{"formula": "C", "case": "sheet", "xc": "PBE", "remark": "doubtful", "workfunction [eV]": 4.2}
{"formula": "anti-NiAs-type RhB", "case": "(10-10) surface plane, thickness t = 11.6 Å", "xc": "PBE", "workfunction [eV]": 4.4}
{"formula": "orthorhombic Cu2HgZn", "sg": "#47", "case": "(110) surface plane, thickness t = 4.3 Å", "xc": "PW91", "workfunction [eV]": 4.4}
{"formula": "rhombohedral AlBNSb", "sg": "#160", "case": "(11-20) surface plane, thickness t = 8.5 Å", "xc": "LDA", "workfunction [eV]": 4.4}
{"formula": "orthorhombic CoPtNi", "sg": "#44", "case": "(010) surface plane, thickness t = 8.9 Å", "xc": "optB88-vdW", "workfunction [eV]": 4.9}
{"formula": "Ag", "case": "(10-10) film, about 7 Å thick, with Au for the outermost Ag", "xc": "WC", "workfunction [eV]": 4.7}
{"formula": "Ni3Fe", "sg": "I4/mmm", "case": "(100) surface, 5.3 Å film", "xc": "PBE", "workfunction [eV]": 4.7}
{"formula": "Ge2SiC", "sg": "R3m", "case": "(11-20) surface, 8.8 Å film", "xc": "LDA", "workfunction [eV]": 4.7}
{"formula": "hexagonal PtTe", "sg": "#194", "case": "(10-10) surface plane, thickness t = 11.0 Å", "xc": "r2SCAN", "workfunction [eV]": 4.7}
{"formula": "cubic YbTe", "sg": "#225", "case": "(001) surface plane, thickness t = 15.6 Å", "xc": "PBEsol", "workfunction [eV]": 3.2}
{"formula": "PdNiSi2", "sg": "Pmn21", "case": "(100) surface, 6.8 Å film", "xc": "PBE", "workfunction [eV]": 4.6}
{"formula": "monoclinic CoPtGeSi", "sg": "#4", "case": "(100) surface plane, thickness t = 4.8 Å", "xc": "PBEsol", "workfunction [eV]": 4.9}